When tetragonal Cl₄I₂K₂Te (I4/mmm) is calculated with DFT-r2SCAN, the lattice constant a is 7.469 Å, the lattice constant c is 11.12 Å, the density is 3.220 g/cm³ and the mean distance to the nearest neighbour is 2.897 Å.
We ran SevenNet-0 (machine-learned potential) on tetragonal Al₃Ca₂MgNi₄ (P4̄m2) and found that its formation energy is -0.4 eV/atom.
We ran DFT-HSE06 on monoclinic C₂Si₇Sn (Cm) (remark: doubtful) and found that its calculated band gap is 0.3 eV.
We ran B1WC on tetragonal Ag₃Al₄CuTe₈ (P4̄) and found that its calculated smallest direct gap is 2.030 eV.